Calculated properties

AuGaTeSe (I212121) by PET-OMat-S (machine-learned potential) (remark: doubtful: the cell and its end members may not have kept one structure) → energy relative to the composition-weighted average of AuGaTe2 and AuGaSe2 in their I-42d forms 13.11 meV atom⁻¹